Simulation summary

At the GGA-PBEsol level, perovskite SrBiO<sub>3</sub> (+4.5% biaxial strain in the (001) plane, other dimensions held) shows an energy difference ΔE with respect to the unstrained lattice of 48.49 meV per atom and an average in-plane stress (σ<sub>xx</sub> + σ<sub>yy</sub>)/2 (tensile > 0) of 10.41 GPa.